Sr4Mg3Al (space group P4/mmm), neutral Mg vacancy (8-fold site), 32-atom cell / DFT-PBEsol / density of states within about 0.4 eV of the Fermi level: 0.784 states/eV per atom
cubic Sn₂Pd (space group #225), neutral interstitial O, 24-atom cell / DFT-PBEsol / density of states within about 0.4 eV of the Fermi level: 0.383 states/eV per atom
cubic Fe₃Ge (space group #223), neutral Fe-site vacancy, 32-atom cell / DFT-r2SCAN / density of states within about 0.4 eV of the Fermi level: 0.511 states/eV per atom / spin polarisation near the Fermi level: -40.14 % / net spin moment of the cell: 61.83 μB / largest spin moment on one atom: 2.963 μB
trigonal Ni₂SbTe₃ (space group #164) / DFT (LDA) / density of states within about 0.4 eV of the Fermi level: 0.531 states/eV per atom
hexagonal GaRuY (space group #187), neutral antisite Y on the Ga sublattice, 36-atom cell / DFT-PBEsol / density of states within about 0.4 eV of the Fermi level: 0.689 states/eV per atom
tetragonal NbTaSi₂P₂ (space group #99), neutral Ta-site vacancy, 24-atom cell / DFT (LDA) / density of states within about 0.4 eV of the Fermi level: 0.259 states/eV per atom
orthorhombic AlZn₅Sr₆ (space group #65) / DFT-HSE06 / density of states within about 0.4 eV of the Fermi level: 0.581 states/eV per atom
tetragonal In₉Y₂La (space group #123), Zr dopant on an Y site, 1 in 4 / HSE12 / density of states within about 0.4 eV of the Fermi level: 0.346 states/eV per atom